When Ba2IrO6 in Fm-3m (+4.5% biaxial strain in the (110) plane, other dimensions held) is calculated with HISS (remark: doubtful: the cells may be in different spin or electronic states, so their differences needn't come from the stated change), the density of states within about 0.2 eV of the Fermi energy is 0.462 states/eV per atom, the E(ε) − E(0) is 13.81 meV/atom and the half-trace of the in-plane stress tensor (compression negative) is 4.530 GPa. We ran r2SCAN meta-GGA on LaRu2Si in Cmcm (at 16 GPa) and found that its atomic volume is 17.3 A^3/atom. When Y2FeAu in P4/mmm (-1.5% biaxial strain in the (001) plane) is calculated with r2SCAN meta-GGA (remark: doubtful), the atomic volume is 21.6 A^3/atom. When orthorhombic Rh5Sn3 in Cmmm, no. 65 ((001) plane strained biaxially by -3.6%) is calculated with HLE17, the density of states within about 0.2 eV of the Fermi energy is 0.716 states/eV per atom.